Calculated properties

We ran r2SCAN with HSE06's shift on a-Ge39Se28Te33 (remark: a learned potential made the glass; this method failed a lab check: Tauc gap, between like materials) and found that its computed Tauc gap is 0.800 eV.
We ran r2SCAN with HSE06's shift on amorphous Ge30As21Te27S22 (remark: a learned potential made the glass; this method failed a lab check: Tauc gap, between like materials) and found that its computed Tauc gap is 0.843 eV.
When amorphous Si72Al15Zr13 oxynitride with 54% N is calculated with r2SCAN with HSE06's shift (remark: a learned potential made the glass), the computed Tauc gap is 3.939 eV and the RI at 633 nm is 1.937.
We ran r2SCAN with HSE06's shift on a-SiO2-Al2O3-B2O3-TiO2 (10.5 mol% TiO2, 8.8 mol% Al2O3 and 8.2 mol% B2O3, balance SiO2) (remark: a learned potential made the glass) and found that its computed Tauc gap is 4.774 eV and its RI at 633 nm is 1.532.
We ran r2SCAN with HSE06's shift on a-Al0.65Si0.22B0.13OxNy (N/(N+O) = 0.05) (remark: a learned potential made the glass) and found that its computed Tauc gap is 5.977 eV and its RI at 633 nm is 1.624.
We ran r2SCAN with HSE06's shift on a-Hf0.52Ti0.48O2 (remark: a learned potential made the glass) and found that its computed Tauc gap is 4.156 eV and its RI at 633 nm is 2.271.
We ran r2SCAN with HSE06's shift on a-As6Ge6Sb13Se75 (remark: a learned potential made the glass; this method failed a lab check: Tauc gap, between like materials) and found that its computed Tauc gap is 1.382 eV.
When a-Ge14S22Se30Te34 is calculated with r2SCAN with HSE06's shift (remark: a learned potential made the glass; this method failed a lab check: Tauc gap, between like materials), the computed Tauc gap is 1.043 eV.
We ran r2SCAN with HSE06's shift on a-Ge45Se37Si18 (remark: a learned potential made the glass; this method failed a lab check: Tauc gap, between like materials) and found that its computed Tauc gap is 0.906 eV.
When a-Ge6Se54Si15Te25 is calculated with r2SCAN with HSE06's shift (remark: a learned potential made the glass; this method failed a lab check: Tauc gap, between like materials), the computed Tauc gap is 1.263 eV.
When a-Ta2O5-Nb2O5-HfO2-GeO2 (27.7 mol% HfO2, 23.8 mol% Nb2O5 and 18.5 mol% GeO2, balance Ta2O5) is calculated with r2SCAN with HSE06's shift (remark: a learned potential made the glass), the computed Tauc gap is 4.412 eV and the RI at 633 nm is 2.067.
When amorphous Si51B27Ba22 oxide is calculated with r2SCAN with HSE06's shift (remark: a learned potential made the glass), the computed Tauc gap is 6.721 eV and the RI at 633 nm is 1.566.